Calculated properties

Within a model fitted to full electron-phonon transport (PBEsol, on bands fitted to HSE06's, with spin-orbit coupling), zinc-blende GaP (F-43m) is found to have a p-type PF_max of 25 μW/(cm K²). defect chalcopyrite CdIn2Te4 (No. 82) was studied in a model fitted to full electron-phonon transport (PBEsol, on bands fitted to HSE06's, with spin-orbit coupling) (remark: not converged), where its p-type PF_max equals 9 μW/(cm K²). 1T-HfS2 (P-3m1) was studied in a model fitted to full electron-phonon transport (PBEsol, on bands fitted to HSE06's, with spin-orbit coupling), where its p-type PF_max equals 5.8 μW/(cm K²).